{"compound": "(101) face of alpha-cristobalite SiO₂ with 2.4 O-bound trimethylsilyl groups and 2.4 OH groups per square nanometre", "system": "Si atom (in C3H9Si; bonded to 3 C, and to O of the surface) of the adsorbed product of the step O-H* + SiMe3(NMe2) → O-SiMe3* + HNMe2, coverage 0.61 per nm²", "method": "r2SCAN ΔSCF on r2SCAN+rVV10 geometries", "remark": "its lab check passed, but had no case like this; one of several forms of this termination; the product may have lower forms", "Si 2p3/2 binding energy (referenced to the vacuum level of the adsorbate-free surface, calibrated to one measured line) [eV]": 105.68, "Si 2p3/2 core-level shift with respect to the substrate line [eV]": -2.16, "Si 2p3/2 core-level shift excluding final-state screening, relative to the same line of the substrate [eV]": -1.80, "Si 2p3/2 final-state shift vs. the substrate line [eV]": -0.36}
{"compound": "silicon (100) surface in the 2×1 reconstruction with one chlorine atom bonded to each dimer atom", "system": "surface Si atom (bonded to Cl and 2 Si, and to O of the adsorbate; 1.9 Å below the adsorbate-free surface's top heavy atom) beside reacted benzaldehyde (inserted into a surface Si-Si bond), coverage 0.85 per nm²", "method": "HSE06 ΔSCF on r2SCAN+rVV10 geometries", "remark": "its lab check passed, but had no case like this; other products may be lower", "Si 2p3/2 binding energy (referenced to the vacuum level of the adsorbate-free surface, calibrated to one measured line) [eV]": 106.59, "Si 2p3/2 core-level shift with respect to the substrate line [eV]": 1.52}
{"compound": "uncovered (111) face of CoSi₂ with a terminal silicon–cobalt–silicon trilayer", "system": "Si atom (in C4H12NSi; bonded to 2 H and N, and to Co of the surface) of reacted SiH3(NEt2) (split into C4H12NSi (on Co and Si) and H (on Co and Si)), coverage 0.91 per nm²", "method": "PBEsol ΔSCF on r2SCAN+rVV10 geometries", "remark": "its lab check passed, but had no case like this; other products may be lower", "Si 2p3/2 core-level binding energy (CLBE, Fermi-level reference, aligned to one measured peak) [eV]": 100.19, "Si 2p3/2 core-level shift with respect to the substrate line [eV]": 0.62}
{"compound": "amorphous Si3N4 with 4.3 F and 4.3 NH per nm²", "system": "surface Si atom (bonded to 4 N; 3.0 Å below the surface's top heavy atom; one of 7 alike)", "method": "r2SCAN ΔSCF on r2SCAN+rVV10 geometries", "remark": "its lab check passed, but had no case like this; one small patch, and a learned potential made the glass; the surface is metastable, as it has a lower form", "Si 2p3/2 CEBE (vs. vacuum, calibrated to one measured line) [eV]": 107.02}
{"compound": "bare (001) surface of C54-TiSi₂", "system": "surface Si atom (bonded to Si and 3 Ti, and to 2 Si of the adsorbate; 0.1 Å above the adsorbate-free surface's top heavy atom) beside reacted Si2H6 (split into 2 × SiH3 (on Si and Ti)), coverage 0.64 per nm²", "method": "RPBE ΔSCF on r2SCAN+rVV10 geometries", "remark": "its lab check passed, but had no case like this; the thin slab distorts; the surface is metastable, as it has a lower form; other products may be lower", "Si 2p3/2 core-level binding energy (CLBE, Fermi-level reference, aligned to one measured peak) [eV]": 99.58, "Si 2p3/2 core-level shift with respect to the substrate line [eV]": 0.51}